{"compound": "gallium at the Σ3 (112)[11̄0] symmetric tilt grain boundary in fcc copper", "system": "most favorable segregation site, 1 solute per 0.63 nm²", "method": "r2SCAN", "nearest Cu neighbor distance of the Ga solute [Å]": 2.53, "QTAIM charge of the Ga solute [e]": 0.27, "V_Vor(Ga solute) [Å3]": 12.3}